Simulation summary

compound, space group, case, method, remark, result
"Zn–W pair (neutral atoms, isolated)", -, "lowest electronic state found, relative to the separate atoms", scalar-relativistic LDA, not checked against measurements, pair potential V(r) at r = 0.8 Å 432.0 eV; pair potential V(r) at r = 0.9 Å 257.6 eV
a-SiO2 with a surface OH coverage of 4.1 per nm², -, "Si(NCO)4 adsorbed, 1.45 nm² cell", transition-state theory on ωB97M-V//r2SCAN+rVV10, not checked against measurements; one patch of a glass that a learned potential made; the reference surface relaxed to a lower form; the slab has a lower form, "Arrhenius desorption activation energy of the intact molecule at 250 °C 1.09 eV; 150 °C rate constant for desorption as the intact molecule, as log10(k/s⁻¹) 6.9; 250 °C rate constant for desorption as the intact molecule, as log10(k/s⁻¹) 9.4; 350 °C rate constant for desorption as the intact molecule, as log10(k/s⁻¹) 11.0; 450 °C rate constant for desorption as the intact molecule, as log10(k/s⁻¹) 12.2"
low-density amorphous InGaZnO4 (4.75 g/cm³), -, "O atom (bonded to 2 In and 1 Ga; 3.41 Å from the defect) at an O vacancy (charge +2; the missing O was bonded to 2 In and 1 Ga; nearest metals Ga at 2.0 Å, In at 2.4 Å, Zn at 2.8 Å, Ga at 2.8 Å and In at 2.8 Å)", r2SCAN meta-GGA, "not checked against measurements; a learned potential made the glass; includes a lasting rearrangement of the glass; without the cell's charged background, about 0.2 eV higher per unit of positive charge; with the core hole its sign may differ", initial-state O 1s core-level shift (CLS) from the mean O binding energy in the defect-free film -0.20 eV; initial-state O 1s core-level binding energy shift relative to the same atom in the defect-free structure 0.28 eV
hydroxylated m-ZrO2(-111) surface (4.5 bridging OH/nm²), -, "reaction O-H* + Ru(EtCp)2 → O-Ru(EtCp)* + EtCpH (Ru(EtCp)2 = bis(ethylcyclopentadienyl)ruthenium) at a full inhibitor layer of butylphosphonic acid (bound by BuPO3H2 + OH* → PC4H10O3* + H2O; 4.5 per nm²), 1.33 nm² cell", rev-vdW-DF2//r2SCAN+rVV10, "not checked against measurements; from a constrained structure, not a true saddle; the reference layer relaxed to a lower form", "apparent barrier (transition state vs. separated reactants) 9.32 eV; transition-state energy relative to the adsorbed state 10.03 eV; inhibitor-induced shift in transition-state energy (inhibited minus uninhibited surface, each at its best site) 8.44 eV"
orthorhombic Hf0.5Zr0.5O2(100) on amorphous SiO2, -, Hf atom (bonded to 6 O at 2.10 to 2.34 Å and 1 Si at 2.83 Å; 1.9 Å from the defect's centre; 1.3 Å into the orthorhombic Hf0.5Zr0.5O2 from the interface) at an O vacancy (charge -1; spin moment 1 μB; 0.3 Å into the orthorhombic Hf0.5Zr0.5O2 from the interface) in a stack, PBEsol ΔSCF on HSE06 geometries, atoms' shifts narrowly missed their lab check; one small model of the interface; the alloy is an ordered stand-in; the mean of any spin-split line; the frozen core made Hf's shifts 21% too large in test molecules, Hf 4f core-level shift (CLS) referenced to the same atom in the defect-free cell -1.05 eV
copper dialuminide, "I4/mcm, tetragonal", "freestanding 2.9 nm thick membrane with (100) surface orientation, made, 29 atomic layers, both faces Al-terminated and cut 1.09 Å above the next Al layer", r2SCAN meta-GGA, -, N(EF) 0.349 states/(eV atom)
clean (110)-oriented RuAl surface, -, "surface Ru atom (bonded to 6 Al and 4 Ru, and to Hf of the adsorbate; 0.1 Å below the adsorbate-free surface's top heavy atom) beside reacted HfCl4 (split into Cl3Hf (on Al and Ru) and Cl (on Al and Ru)), coverage 1.00 per nm²", PBEsol ΔSCF on r2SCAN+rVV10 geometries, "its lab check passed, but had no case like this; its calibration, in a metal, may not carry over; other products may be lower", "Ru 3d5/2 binding energy (referenced to the Fermi level, calibrated to one measured line) 278.82 eV"
4H-silicon carbide, "P63mc, hexagonal", "P-H pair (P_C–H_i), 4H polytype, charge +1, spin 1/2, on the hexagonal site of C, about Cs symmetry, nucleus: P with 1 H at 1.72 Å and 4 Si at 2.15 to 2.18 Å, part of the defect, 1.72 Å from the atom with the most spin", DD-PBE0 on HSE06 geometries, this charge is never the stable one, N↑ − N↓ in the atom's Voronoi cell 0.106 electrons
Si, Fd-3m, "interstitial Cu at the 30° Shockley partial, Burgers vector 1/6⟨112⟩, line along ⟨110⟩, glide plane (111), core structure: glide set, with its core atoms paired along the line, one defect per 15.4 Å of line", r2SCAN meta-GGA, this method missed its lab check, "defect–dislocation binding energy for q = +1, positive for attraction 0.42 eV; defect–dislocation binding energy for q = 0, positive for attraction 0.45 eV; defect–dislocation binding energy for q = -1, positive for attraction 0.53 eV"
substitutional In on the W site in freestanding 2H-WS2 monolayer, -, -, rev-vdW-DF2, not checked against measurements, formation energy when neutral (from solid In and bcc W) 5.32 eV
L21 ScPt2In, -, r2SCAN structure, HSE06 + Boltzmann transport with a constant relaxation time, the same calculation in r2SCAN missed its lab check on Hall coefficients for a constant mean free path; the lattice has imaginary phonons at 295 K in one or more functionals, "ordinary RH (295 K, B → 0) 0.534 ×10⁻¹⁰ m³/C"
AlCl2* + NiCl2* → AlCl3* + NiCl* on NiAl(110) (Al/Ni termination), -, -, harmonic transition-state theory on RPBE//rev-vdW-DF2, "the saddle is only one stage's, and another may be higher; DFT didn't follow the whole path", "log10(kf/s⁻¹) at 200 °C, per site at unit coverages 7.4; log10(kf/s⁻¹) at 300 °C, per site at unit coverages 8.2; log10(kf/s⁻¹) at 400 °C, per site at unit coverages 8.8; log10 of the reverse reaction rate per site in s⁻¹ at unit coverages and 300 °C 7.8"
HfO2, P21/c, "baddeleyite structure, axes a < b < c, β = 100°, in shear on (011) along [100], other stresses relaxed", r2SCAN meta-GGA, "past the peak, where the crystal may have given way", volume strain εV under 12.2% applied shear strain 1.2 %
layered hexagonal (held flat) Al0.83Sc0.17N with In on 16.7% of the cation sites, -, "stress-free, one quasi-random Al32Sc8In8N48 cell", r2SCAN+rVV10, -, average AIM (Bader) charge of Al 2.51 e; average AIM (Bader) charge of In 1.63 e; average AIM (Bader) charge of Sc 1.89 e; average AIM (Bader) charge of N -2.26 e
amorphous SiBCN with 8% H (modelled as Si28B24N54C8H10), -, "one Ar atom, at one cell's bottleneck, in a ring of 3 Si, 4 B, 1 C and 6 N atoms, centred 1.37 Å from the nearest atom of the undisturbed glass, closest contact Ar to H 2.17 Å", r2SCAN+rVV10, not checked against measurements; the glass is a bond-switching model, "permeation activation energy EP (maximum along the most favorable pathway through the glass, measured from the free gas) 2.39 eV; diffusion barrier (highest point on the lowest-barrier path through the glass, relative to the lowest-energy site) 2.73 eV; zero-point energy correction to the permeation barrier 0.03 eV"
gas-phase reaction SiF3N(CH3)2 → CH3NCH2 + SiHF3, -, -, RPBE//PBE0-D3(BJ), the same calculation in ωB97M-V missed its lab check on main-group barriers, activation enthalpy at 298 K (one step) 294.6 kJ mol⁻¹
"O–Ta pair (neutral atoms, isolated)", -, "lowest electronic state found, spin-unrestricted", scalar-relativistic PBE0, unlike r2SCAN's, difference between the numbers of majority- and minority-spin electrons at 0.8 Å 3; difference between the numbers of majority- and minority-spin electrons at 1.1 Å 3
ordered Hf0.5Zr0.5O2, "Pc, monoclinic", "Hf-site Ge (Ge_Hf), polar orthorhombic phase, Hf and Zr in alternate (001) planes, charge +1, spin 1/2, about C1 symmetry, nucleus: Zr with 7 O at 2.01 to 2.39 Å, 2.39 Å from the atom with the most spin", PBEsol on HSE06 geometries, the isotropic part lacks core polarization, ⁹¹Zr anisotropic hyperfine coupling constant b (A∥ = a + 2b) -0.56 MHz
diamond-cubic Ge, Fd-3m, "vacancy of Ge next to interstitial O, at the measured lattice, charge -1, spin 1/2, about Cs symmetry, nucleus: Ge with 4 Ge at 2.45 to 2.48 Å, 6.5 Å from the atom with the most spin", HSE06 hybrid DFT, probably depends on the cell's size; sensitive to the k-mesh; the isotropic part lacks core polarization, a_iso(⁷³Ge) -13.3 MHz; uniaxial part (A∥ − A_iso)/2 of the Ge-73 hyperfine tensor -0.62 MHz
amorphous In-Ga-Zn oxide (In:Ga:Zn = 5:1:3), -, "O atom (bonded to 2 In and 2 Zn; 3.61 Å from the defect) at interstitial H (charge +1; as a hydroxyl; nearest metals Zn at 2.6 Å, In at 2.8 Å, Zn at 2.8 Å, In at 2.9 Å and Ga at 3.0 Å)", r2SCAN meta-GGA, such values missed their lab check; a learned potential made the glass; includes a lasting rearrangement of the glass, ¹⁷O QCC (C_Q) -2.66 MHz; EFG asymmetry parameter η 0.82
gas-phase dissociation Zr(MeCp)2Me → Zr(MeCp)Me + MeCp, -, -, B2GP-PLYP-D3(BJ)//ωB97X-D3(BJ), not checked against measurements, BDE(0 K) 4.88 eV
surface step WOF4* + H* ⟶ WOF3* + HF* on tetragonal WSi2(112) terminated by Si, -, -, harmonic transition-state theory on r2SCAN+rVV10//rev-vdW-DF2, the same calculation in rev-vdW-DF2 missed its lab check on barriers, "log10(kf/s⁻¹) at 200 °C, per site at unit coverages -3.3; log10(kf/s⁻¹) at 300 °C, per site at unit coverages -0.5; log10(kf/s⁻¹) at 400 °C, per site at unit coverages 1.5; log10 of the reverse reaction rate per site in s⁻¹ at unit coverages and 300 °C -4.7"
surface reaction NH3_ads → NH2_ads + H_ads on Mo(321) with 9.0 × 10¹⁴ cm⁻² of preadsorbed C, -, 1.11 nm² cell, harmonic transition-state theory on RPBE//rev-vdW-DF2, the surface itself rearranges; the search may have missed a lower arrangement of the layer; may include a further rebuilding of the surface, log10 of the rate constant of the forward reaction in s⁻¹ at 200 °C 1.8; log10 of the rate constant of the forward reaction in s⁻¹ at 300 °C 3.6; log10 of the rate constant of the forward reaction in s⁻¹ at 400 °C 4.8
"BCl3 on NH-terminated TiN(111), with 1 ML NH in the next-layer N sites", -, "coverage 1.08 per nm², intact", rev-vdW-DF2, not checked against measurements; an idealized termination, ΔE_ads (negative means binding) -0.95 eV